Simulation summary

compound & symmetry & case & lab value & functional & remark & result \\
\hline
tetragonal ordered PbZr₀.₅Ti₀.₅O₃ & I4mm & - & - & DFT (PBE) & - & calculated widest DOS gap near the Fermi level EF 2.242 eV; calculated ε(lowest unoccupied) − ε(highest occupied) 2.242 eV \\
(112̄0)-oriented hexagonal CoNi surface & P6̄m2 & 7.3 Å film & - & DFT (PBEsol) & - & density of states within about 0.2 eV of the Fermi energy 1.427 states/eV per atom; spin polarisation in the vicinity of the Fermi level -73.56 %; largest local spin magnetic moment μ_spin 1.970 μB \\
orthorhombic HfTiN & Cmmm & Nb-for-Hf substitution, 1 in 8 & - & PET-OMat-S (machine-learned potential) & - & substitutional energy 0.42 eV \\
(0001)-oriented 4H-Ag surface & P6₃/mmc & 4.8 Å film & Ag (Fm-3m): mean surface energy = 1.14 J/m² (crystal-vapour) & WC & doubtful: it includes the strain energy of another functional's geometry & surface formation energy 0.98 J/m² \\
tetragonal RuNiGaAl & P4mm & - & - & DFT (PBE) & - & density of states within about 0.2 eV of the Fermi energy 0.346 states/eV per atom; average Fermi velocity 5.319 10⁵ m/s \\
orthorhombic In₂AlAs₂Sb & Imm2 & - & - & SevenNet-0 (machine-learned potential) & - & Voigt–Reuss–Hill shear modulus 17.42 GPa; modulus of elasticity (Hill average) 46.43 GPa; Poisson's ratio from the Hill-averaged bulk and shear moduli 0.332; empirically estimated Vickers hardness 2.631 GPa; aggregate compressional wave velocity VP 3.749 km s⁻¹; transverse sound velocity vt of the polycrystalline aggregate 1.879 km s⁻¹ \\
HfZrO4 & Pc & - & - & DFT (PBE) & - & shortest interatomic distance d_min 2.041 angstrom \\
monoclinic ordered WS₀.₅Se₁.₅ & P2/m & - & - & PBE+D3(BJ) & doubtful & effective mass of electrons 0.47 m₀ \\
hexagonal ordered In₀.₅Ga₀.₅Se & P6₃mc & P-for-Se substitution (next to 3 Ga), under -1.5% of biaxial strain in the (0001) plane, 6.25% P & - & PBE+D3(BJ) & - & unit-cell edge length a 3.831 angstrom; lattice constant c 16.26 angstrom; average distance from the dopant site to its 3 nearest neighbors 2.343 angstrom; relative change in mean atomic volume -1.474 % \\
(112̄0)-oriented rhombohedral ordered GaP₀.₆As₀.₄ surface & R3m & 5.9 Å film & - & revTPSS & - & electron affinity 4.96 eV \\
(010)-oriented monoclinic ordered Sc₀.₂₅Al₀.₇₅N surface & Cm & 6.4 Å film & - & PET-OMat-S (machine-learned potential) & - & surface formation energy 1.71 J/m² \\
NiFe & P-6m2 & (11-20) surface, 6.2 Å film & - & DFT (PBEsol) & - & magnetization M 1.74 μ_B/atom \\